Within r²SCAN+rVV10, SrBiBSe4 (space group C2/m) is found to have an IE (monolayer) of 5.96 eV, an electron affinity of the monolayer of 3.75 eV, a single-layer thickness (outermost atoms, center to center) of 6.53 Å, a d_interlayer (bulk) of 7.73 Å and a minimum interlayer atom–atom distance of 3.51 Å.
Within r²SCAN+rVV10, PtSeS (space group C2/m, #12) is found to have an IE (monolayer) of 6.21 eV, an electron affinity of the monolayer of 4.54 eV, a single-layer thickness (outermost atoms, center to center) of 2.79 Å, a d_interlayer (bulk) of 5.70 Å and a minimum interlayer atom–atom distance of 3.61 Å.
Within r²SCAN+rVV10, SbSeI (space group P2₁/m, #11) is found to have an IE (monolayer) of 5.90 eV, an electron affinity of the monolayer of 4.28 eV, a single-layer thickness (outermost atoms, center to center) of 4.27 Å, a d_interlayer (bulk) of 6.82 Å and a minimum interlayer atom–atom distance of 3.92 Å.
Within r²SCAN+rVV10, Sn3S2Cl2 (space group C2/m) is found to have an IE (monolayer) of 5.64 eV, an electron affinity of the monolayer of 3.51 eV, a single-layer thickness (outermost atoms, center to center) of 3.96 Å, a d_interlayer (bulk) of 5.35 Å and a minimum interlayer atom–atom distance of 3.32 Å.
Within r²SCAN+rVV10, CaInI₂Br (space group P2₁/m, #11) is found to have an IE (monolayer) of 6.15 eV, an electron affinity of the monolayer of 2.60 eV, a single-layer thickness (outermost atoms, center to center) of 4.77 Å, a d_interlayer (bulk) of 7.12 Å and a minimum interlayer atom–atom distance of 3.86 Å.
MnInSn2Se5 (space group Cmc21) was studied in r²SCAN+rVV10, where its IE (monolayer) equals 5.13 eV, its electron affinity of the monolayer equals 5.00 eV, its net magnetic moment of the monolayer equals 4 μB per formula unit, its single-layer thickness (outermost atoms, center to center) equals 12.75 Å, its d_interlayer (bulk) equals 9.60 Å and its minimum interlayer atom–atom distance equals 3.46 Å.
Ti2TeSe6 (space group C2/m) was studied in r²SCAN+rVV10, where its IE (monolayer) equals 5.58 eV, its electron affinity of the monolayer equals 5.23 eV, its single-layer thickness (outermost atoms, center to center) equals 3.15 Å, its lattice strain on going from bulk to free-standing monolayer equals 0.0 %, its d_interlayer (bulk) equals 6.22 Å and its minimum interlayer atom–atom distance equals 3.50 Å.
CH₆CaN₂O₁₀Re₂ (space group P-1, #2) was studied in r²SCAN+rVV10, where its IE (monolayer) equals 7.54 eV, its electron affinity of the monolayer equals 3.27 eV, its single-layer thickness (outermost atoms, center to center) equals 8.66 Å, its d_interlayer (bulk) equals 8.26 Å and its minimum interlayer atom–atom distance equals 1.95 Å.
Ra₂SrN₂ (space group P-3m1, #164) was studied in r²SCAN+rVV10, where its IE (monolayer) equals 2.15 eV, its electron affinity of the monolayer equals 2.08 eV, its single-layer thickness (outermost atoms, center to center) equals 6.07 Å, its lattice strain on going from bulk to free-standing monolayer equals 0.0 %, its d_interlayer (bulk) equals 10.14 Å and its minimum interlayer atom–atom distance equals 4.66 Å.
Within r²SCAN+rVV10, PbSnBr₄ (space group C2/m, #12) is found to have an IE (monolayer) of 6.65 eV, an electron affinity of the monolayer of 4.09 eV, a single-layer thickness (outermost atoms, center to center) of 3.39 Å, a lattice strain on going from bulk to free-standing monolayer of -0.3 %, a d_interlayer (bulk) of 6.31 Å and a minimum interlayer atom–atom distance of 3.85 Å.
Within r²SCAN+rVV10, Sr₂CdI₆ (space group P-31m, #162) is found to have an IE (monolayer) of 7.09 eV, an electron affinity of the monolayer of 3.60 eV, a single-layer thickness (outermost atoms, center to center) of 3.57 Å, a lattice strain on going from bulk to free-standing monolayer of 0.0 %, a d_interlayer (bulk) of 7.03 Å and a minimum interlayer atom–atom distance of 4.25 Å.
Within r²SCAN+rVV10, WO₂Cl₂ (space group Pmc2₁, #26) is found to have an IE (monolayer) of 8.39 eV, an electron affinity of the monolayer of 5.86 eV, a single-layer thickness (outermost atoms, center to center) of 4.53 Å, a lattice strain on going from bulk to free-standing monolayer of 0.0 %, a d_interlayer (bulk) of 7.98 Å and a minimum interlayer atom–atom distance of 3.45 Å.